Computed values

Q: What does VASP (PBEsol) give for a crystal of BAs grown at anion share 0.9 and a temperature of 700 °C, with germanium doping of 10^17.9 per cm³ (remark: in holes, at the solubility limit)?
A: The log10 doping limit (cm⁻³) is 17.85.

Task: estimate the VASP (PBEsol) result for a crystal of ZnTe grown at anion share 0.3 and a temperature of 400 °C, with phosphorus doping of 10^20.2 per cm³ (remark: in holes, at the solubility limit).
Answer: log10 doping limit (cm⁻³) 19.13

Task: estimate the DFT code (r2SCAN) result for a crystal of GaAs grown at anion share 0.66 and a temperature of 900 °C, with zinc doping of 10^19 per cm³ (remark: in holes, at the solubility limit).
Answer: log10 doping limit (cm⁻³) 20.74

Q: What does VASP (PBEsol with hybrid band edges) give for SnSe–SnS alloy (35% SnS) doped with Na to 10^19.86 cm⁻³ and grown at 480 °C at anion share 1 (remark: in holes, at the solubility limit)?
A: The log10 doping limit (cm⁻³) is 20.07.

Q: What does VASP (PBEsol with hybrid band edges) give for Si with 39% Ge, doped with 10^19.33 cm⁻³ Ga, grown at 650 °C (remark: in holes, at the solubility limit)?
A: The log10 doping limit (cm⁻³) is 19.56.

Task: estimate the VASP (PBEsol with hybrid band edges) result for 4H-SiC, doped with 10^20.6 cm⁻³ Ga, grown at 2200 °C with anion share 1 (remark: in holes, at the solubility limit).
Answer: log10 doping limit (cm⁻³) 15.88

Task: estimate the VASP (PBEsol with hybrid band edges) result for GaSb, doped with 10^18.93 cm⁻³ Cd, grown at 520 °C with anion share 0.5 (remark: in holes, at the solubility limit).
Answer: log10 doping limit (cm⁻³) 19.47

Q: What does VASP (PBEsol with hybrid band edges) give for silicon grown at 750 °C under a hydrogen partial pressure of 10^0 bar with indium and tin concentrations of 10^16.1 and 10^20 cm⁻³ respectively (remark: in holes, at the solubility limit)?
A: The log10 doping limit (cm⁻³) is 15.24.

Q: What does VASP (PBEsol with hybrid band edges) give for GaSb, doped with 10^19 cm⁻³ Ge, grown at 700 °C with anion share 0 (remark: in holes, at the solubility limit)?
A: The log10 doping limit (cm⁻³) is 20.32.

Task: estimate the HSE06 defect energies with mass action result for a crystal of WS₂ grown at anion share 0.75 and a temperature of 1100 °C, with niobium doping of 10^20.38 per cm³ (remark: in holes, at the solubility limit).
Answer: log10 doping limit (cm⁻³) 20.63

Q: What does VASP (PBEsol) give for Ge_(1−x)Si_x (x = 50%) doped with 10^19.5 cm⁻³ Ga and grown at 475 °C (remark: in holes, at the solubility limit)?
A: The log10 doping limit (cm⁻³) is 20.08.

Task: estimate the VASP (PBEsol) result for a crystal of GaSb grown at anion share 0.8 and a temperature of 500 °C, with beryllium doping of 10^19.72 per cm³ (remark: in holes, at the solubility limit).
Answer: log10 doping limit (cm⁻³) 20.32

Task: estimate the VASP (PBEsol) result for a crystal of BP grown at anion share 0.5 and a temperature of 1100 °C, with beryllium doping of 10^18 per cm³ (remark: in holes, at the solubility limit).
Answer: log10 doping limit (cm⁻³) 19.55

Q: What does VASP (PBEsol with hybrid band edges) give for zinc-doped GaSb with a dopant concentration of 10^20.7 cm⁻³, annealed at 400 °C after growth at 700 °C, an anion share of 0.75 and a hydrogen partial pressure of 10^−1 bar (remark: in holes, at the solubility limit)?
A: The log10 doping limit (cm⁻³) is 20.41.

Task: estimate the DFT code (r2SCAN) result for MoS₂ doped with phosphorus (10^18.5 cm⁻³) and oxygen (10^16.6 cm⁻³) and annealed at 600 °C following growth at 1100 °C in 10^−4 bar of hydrogen with anion share 0.55 (remark: hydrogen from H2 or its compound with the anion, whichever gives it the lower chemical potential; in holes, at the solubility limit).
Answer: log10 doping limit (cm⁻³) 18.80

Q: What does VASP (PBEsol) give for a crystal of GaSe grown at anion share 1 and a temperature of 800 °C, with silver doping of 10^17.55 per cm³ (remark: in holes, at the solubility limit)?
A: The log10 doping limit (cm⁻³) is 4.981.

Task: estimate the VASP (PBEsol) result for GaP, doped with 10^18.3 cm⁻³ Zn, grown at 800 °C with anion share 0.9 and 10^−1.5 bar of hydrogen, annealed at 625 °C (remark: in holes, at the solubility limit).
Answer: log10 doping limit (cm⁻³) 19.69

Q: What does VASP (PBEsol) give for Si, doped with 10^19.92 cm⁻³ B and 10^20 cm⁻³ Sn, grown at 1200 °C with 10^−6 bar of hydrogen (remark: in holes, at the solubility limit)?
A: The log10 doping limit (cm⁻³) is 20.24.

Q: What does HSE06 defect energies in mass action give for 4H-SiC:Al ([Al] = 10^18.6 cm⁻³, growth temperature 1600 °C, anion share 1) (remark: in holes, at the solubility limit)?
A: The log10 doping limit (cm⁻³) is 18.28.

Q: What does HSE (25% exact exchange in Si, 33% in Ge) defect energies in mass action give for gallium-doped germanium with a dopant concentration of 10^20.45 cm⁻³, grown at 700 °C under a hydrogen partial pressure of 10^−4 bar and subsequently annealed at 600 °C (remark: in holes, at the solubility limit)?
A: The log10 doping limit (cm⁻³) is 20.56.

Task: estimate the DFT code (r2SCAN) result for Be-doped cubic BN (10^18.5 cm⁻³) grown at 1700 °C with an anion share of 1 (remark: in holes, at the solubility limit).
Answer: log10 doping limit (cm⁻³) 19.56

Task: estimate the DFT code (r2SCAN) result for GaSb–AlSb alloy (40% AlSb) doped with Ge to 10^19.35 cm⁻³, grown at 695 °C, anion share 0 and a hydrogen partial pressure of 10^−4 bar, with a post-growth anneal at 350 °C (remark: in holes, at the solubility limit).
Answer: log10 doping limit (cm⁻³) 20.58

Q: What does VASP (PBEsol with hybrid band edges) give for a crystal of SnS grown at anion share 1 and a temperature of 700 °C, with thallium doping of 10^20.4 per cm³ (remark: in holes, at the solubility limit)?
A: The log10 doping limit (cm⁻³) is 20.68.

Q: What does our DFT code (r2SCAN) give for WS₂–WSe₂ alloy (25% WSe₂) doped with Ta to 10^20.7 cm⁻³, grown at 1100 °C, anion share 0.6 and a hydrogen partial pressure of 10^−3 bar, with a post-growth anneal at 775 °C (remark: hydrogen from H2 or its compound with the anion, whichever gives it the lower chemical potential; in holes, at the solubility limit)?
A: The log10 doping limit (cm⁻³) is 20.88.

Q: What does VASP (PBEsol) give for GaAs–GaP alloy (50% GaP) doped with Be to 10^18.95 cm⁻³ and grown at 1000 °C at anion share 0.45 (remark: in holes, at the solubility limit)?
A: The log10 doping limit (cm⁻³) is 20.69.

Task: estimate the DFT code (r2SCAN) result for WS₂–MoS₂ alloy (20% MoS₂) doped with Ta to 10^20.55 cm⁻³ and grown at 1100 °C at anion share 0.7 (remark: in holes, at the solubility limit).
Answer: log10 doping limit (cm⁻³) 20.83

Task: estimate the VASP (PBEsol) result for ZnTe–MgTe alloy (32% MgTe) doped with Li to 10^17.3 cm⁻³ and grown at 600 °C at anion share 1 (remark: in holes, at the solubility limit).
Answer: log10 doping limit (cm⁻³) 19.61

Task: estimate the HSE (25% exact exchange, 33% in cubic BN) defect energies in mass action result for diamond (C), doped with 10^19.65 cm⁻³ B, grown at 1700 °C (remark: in holes, at the solubility limit).
Answer: log10 doping limit (cm⁻³) 18.43

Task: estimate the VASP (PBEsol) result for a crystal of GaAs grown at anion share 0.75 and a temperature of 900 °C, with mercury doping of 10^20.1 per cm³ (remark: in holes, at the solubility limit).
Answer: log10 doping limit (cm⁻³) 19.37

Q: What does VASP (PBEsol, Makov-Payne) give for Si-doped AlGaN (30% Al, [Si] = 10^19 cm⁻³) grown at 750 °C with Δμ(N) = −1 eV (remark: the most electrons that any dose of the donor gives)?
A: The log10 doping limit (cm⁻³) is 20.28.

Q: What does our DFT code (r2SCAN) give for GaAs–AlAs alloy (6% AlAs) doped with Zn to 10^19 cm⁻³ and grown at 900 °C at anion share 0.66 (remark: in holes, at the solubility limit)?
A: The log10 doping limit (cm⁻³) is 20.71.

Q: What does HSE06 defect energies in mass action give for WSe₂–MoSe₂ alloy (15% MoSe₂) doped with Nb to 10^20.67 cm⁻³ and grown at 1075 °C at anion share 0.84 (remark: in holes, at the solubility limit)?
A: The log10 doping limit (cm⁻³) is 20.70.